{"formula": "Si–Ge bond oxidation reaction between SiH(GeH3)(OH)-GeH3 (cluster representation of SiGe) and the aqueous H2O2/NH3 system", "case": "3 further explicit waters, etchant at 1 mol/L, its parts already together, multistep oxidation", "xc": "r2SCAN-D4/SMD//B3LYP-D4", "remark": "this method missed its lab check; ωB97M-V's barriers for Ge and SiGe are far above those from measured etch rates", "Gibbs energy barrier at 25 °C (largest rise from the reactants or any minimum reached first) [kJ/mol]": 30.6, "log10 of the Eyring rate per bond in s⁻¹ (25 °C, 1 mol/L of preassociated etchant)": 7.4}
{"formula": "the aqueous cleavage of the Si-N bond of Si(NHSiH3)2F-NHSiH3 (a cluster model of silicon nitride) by water (helped by H2SO4)", "case": "3 further explicit waters, etchant at 1 mol/L, its parts already together, associative path", "xc": "r2SCAN-D4/SMD//B3LYP-D4", "remark": "this method missed its lab check; another of the molecules may react from a side branch more easily; ωB97M-V's Si-N barriers are far below those from measured etch rates", "Gibbs energy barrier at 25 °C (largest rise from the reactants or any minimum reached first, even off the path) [kJ/mol]": 36.0, "log10 of the Eyring rate per bond in s⁻¹ (25 °C, 1 mol/L of preassociated etchant)": 6.5}
{"formula": "aqueous etch step in which the Si-O bond of the Sn-silicate cluster SiF3-OSn(OH)3 is acid-hydrolyzed with H3O⁺", "case": "3 further explicit waters, etchant at 1 mol/L, associative path", "xc": "LC-ωPBE-D3(BJ)/SMD//B3LYP-D4", "remark": "this method missed its lab check; a structure keeps a stray imaginary mode; the metal has fewer neighbors than in many solids, so may react far more easily than its film; the metal may hold too few waters; forms with a further bridge, which can be much lower, were left out", "Gibbs energy barrier at 25 °C (largest rise from the reactants or any minimum reached first) [kJ/mol]": 35.9, "log10 of the Eyring rate per bond in s⁻¹ (25 °C, 1 mol/L of etchant)": 6.5}
{"formula": "the aqueous cleavage of the Zr-O bond of Zr(OH)3-OZr(OH)3 (a cluster model of ZrO2) by acetic acid", "case": "3 further explicit waters, etchant at 1 mol/L, an alternative to the lowest path found, a path on which the metal first binds the new group", "xc": "LC-ωPBE-D3(BJ)/SMD//B3LYP-D4", "remark": "this method missed its lab check; the metal has fewer neighbors than in many solids, so may react far more easily than its film; the metal may hold too few waters; ωB97M-V's barriers on metals are below measured ones; forms with a further bridge, which can be much lower, were left out", "Gibbs energy barrier at 25 °C (largest rise from the reactants or any minimum reached first) [kJ/mol]": 48.4}